When monoclinic CuAg2N (C2/m) is calculated with DFT-PBEsol, the formation energy is 0.61 eV per atom. When hexagonal ordered GaTe0.5S0.5 (P-6m2) (P3m1 ordered phase, 0% dissimilar pairs) is calculated with DFT (LDA) (remark: doubtful: it includes the strain energy of another functional's geometry), the formation energy is -0.44 eV per atom. We ran DFT-r2SCAN on orthorhombic LaAuZn2Si (Imm2) and found that its formation energy is -0.61 eV per atom. When monoclinic Si2BGe (C2/m) is calculated with BLYP (remark: doubtful: a label or description may not fit the structure that was computed), the formation energy is 0.90 eV per atom. When orthorhombic PbCdSe2 (Pmc2_1) is calculated with DFT-PBEsol, the formation energy is -0.43 eV per atom. When NaZnAsO4 (I-4) is calculated with DFT-PBEsol, the formation energy is -1.56 eV per atom. We ran rev-vdW-DF2 on CCl2F2 (Fdd2) and found that its formation energy is -1.06 eV per atom. When orthorhombic Ni4InSn2Sb (Pmm2) is calculated with DFT-r2SCAN, the formation energy is -0.09 eV per atom.